{"compound": "otherwise H-passivated (110) surface of Si", "system": "band of the rock of GeH3 bonded to Ge (4 modes per cell) at the reacting site after the step Ge2H6(g) → GeH3* + GeH3* (at two bonded surface atoms (bare Ge and bare Ge)), cell area 1.3 nm²", "method": "r2SCAN+rVV10", "remark": "not checked against measurements; the product may have lower forms", "I_IR per cell (E ⊥ surface) [km/mol]": 2.3}